crystal & case & method & remark & enthalpy change from the free reactants at 298 K [kJ mol⁻¹] \\
\hline
post-reaction complex of the ligand exchange MoOCl3 + AlI3 → MoOCl2I + AlClI2 in the gas phase & doublet state & r²SCAN-D4//ωB97X-D3(BJ) & not checked against measurements & -122.0 \\
post-reaction complex of the ligand exchange AlCl3 + AlI3 → AlCl2I + AlClI2 in the gas phase & spin singlet & r²SCAN-D4//ωB97X-D3(BJ) & not checked against measurements & -116.4 \\